BaZnAl3 (I-4m2) was studied in PBEsol, where its lowest optical phonon at the zone centre (negative if imaginary) equals 78.24 cm⁻¹. Rb$_{2}$HgGeSe$_{4}$ (I$\bar{4}$2m) was studied in PBEsol, where its lowest optical phonon at the zone centre (negative if imaginary) equals 36.27 cm⁻¹. PtAg$_{2}$Cu$_{3}$ (R3m) was studied in PBEsol, where its lowest optical phonon at the zone centre (negative if imaginary) equals 40.30 cm⁻¹. Within PBEsol, Fe3Ni4 (Immm) is found to have a lowest optical phonon at the zone centre (negative if imaginary) of 89.86 cm⁻¹. Co$_{2}$Pt$_{2}$Cu$_{3}$ (C2/m) was studied in PET-OMat-S (machine-learned potential), where its lowest optical phonon at the zone centre (negative if imaginary) equals 92.78 cm⁻¹. V$_{5}$W$_{4}$Cr (P4/mmm) was studied in PBEsol, where its lowest optical phonon at the zone centre (negative if imaginary) equals 39.96 cm⁻¹. InAl$_{4}$As$_{2}$Sb$_{3}$ (Cm) was studied in PBEsol, where its lowest optical phonon at the zone centre (negative if imaginary) equals 39.91 cm⁻¹. CsRb$_{4}$I$_{5}$ (Immm) was studied in PBEsol, where its lowest optical phonon at the zone centre (negative if imaginary) equals 21.16 cm⁻¹. CaMgAuIn (C2/m) was studied in PET-OMAD-S (machine-learned potential), where its lowest optical phonon at the zone centre (negative if imaginary) equals 57.53 cm⁻¹. Within PBEsol, Sr2Ir2CuSi3 (Amm2) is found to have a lowest optical phonon at the zone centre (negative if imaginary) of 96.76 cm⁻¹. Pb$_{2}$AuI$_{7}$ (P$\bar{1}$) was studied in PET-OMAD-S (machine-learned potential), where its lowest optical phonon at the zone centre (negative if imaginary) equals 25.12 cm⁻¹. Within PET-OMAD-S (machine-learned potential), TaRh (P4/mmm) is found to have a lowest optical phonon at the zone centre (negative if imaginary) of 140.4 cm⁻¹. WTiSiGe3 (C2) was studied in PBEsol, where its lowest optical phonon at the zone centre (negative if imaginary) equals 109.2 cm⁻¹. In$_{5}$PAsSb$_{3}$ (Imm2) was studied in PET-OMAD-S (machine-learned potential), where its lowest optical phonon at the zone centre (negative if imaginary) equals 34.40 cm⁻¹. YCu$_{2}$Zn (Pnma) was studied in PBEsol, where its lowest optical phonon at the zone centre (negative if imaginary) equals 37.70 cm⁻¹. Within PET-OMat-S (machine-learned potential), Cd2ZnS2Te (Cm) is found to have a lowest optical phonon at the zone centre (negative if imaginary) of 40.85 cm⁻¹. TiCoAs (Pnma) was studied in PBEsol, where its lowest optical phonon at the zone centre (negative if imaginary) equals 126.9 cm⁻¹. MgGa$_{2}$ (I4/mmm) was studied in PBEsol, where its lowest optical phonon at the zone centre (negative if imaginary) equals 91.83 cm⁻¹. Within PBEsol, Ag2Cr2SnS6 (C2/m) is found to have a lowest optical phonon at the zone centre (negative if imaginary) of 14.81 cm⁻¹. Co$_{2}$PdNi (I$\bar{4}$m2) was studied in EAM (force field), where its lowest optical phonon at the zone centre (negative if imaginary) equals 157.2 cm⁻¹. Within MEAM (force field), VPd$_{5}$ (Cmmm) is found to have a lowest optical phonon at the zone centre (negative if imaginary) of 122.0 cm⁻¹. Within PET-OMat-S (machine-learned potential), Co5GaAl4 (P4/mmm) is found to have a lowest optical phonon at the zone centre (negative if imaginary) of 97.46 cm⁻¹. Within PBEsol, Ir$_{2}$In$_{3}$ (P$\bar{3}$m1) is found to have a lowest optical phonon at the zone centre (negative if imaginary) of 90.75 cm⁻¹. Within PBEsol, YRu$_{2}$GeSi (I4mm) is found to have a lowest optical phonon at the zone centre (negative if imaginary) of 129.3 cm⁻¹.